{"compound": "SrPb2SnTe3S", "space_group": "Pm", "system": "+1% uniaxial strain along [100]", "method": "HSE06", "calculated minimum direct band gap [eV]": 1.321, "mh* (harmonic average over directions) [m₀]": 0.154, "ΔE vs. the undeformed cell [meV/atom]": 0.336, "uniaxial stress σ (positive in tension) [GPa]": 0.330}
{"compound": "Ta2WAl", "space_group": "P4/mmm", "method": "SCAN", "ΔHf [eV per atom]": -0.14}
{"compound": "wurtzite-stannite copper zinc tin sulfide", "system": "at p = 12 GPa", "method": "M08-HX", "calculated E_gap [eV]": 4.60}
{"compound": "Y3MnO", "space_group": "P4/mbm", "method": "r2SCAN+SOC", "magnetic moment per atom [μB/atom]": 0.69}